DFT results

RuNi2Pt2Pd in P4/mmm was studied in DFT (PBEsol) (remark: without LO-TO splitting), where its ω_max(Γ) equals 249 1/cm.